Computed values

| Formula | Symmetry | System | Method | Remark | Result |
|---|---|---|---|---|---|
| B3N2P | I-4m2 | - | GGA-PBEsol | - | elastic Debye temperature 1448 K |
| ordered GaTe0.5S0.5 | - | 2D sheet | GGA-PBEsol | - | electron affinity 4.08 eV |
| Hf2TiAl3 | P6_3/mmc, #194 | (10-10) facet, 4.6 Å thick film | r2SCAN+SOC | - | density of states within about 0.2 eV of the Fermi level 1.105 states/eV per atom |
| MgCoO3 | R-3, #148 | (0001) facet, 9.0 Å thick film | WC | doubtful: it includes the strain energy of another functional's geometry | surface energy 0.91 J/m² |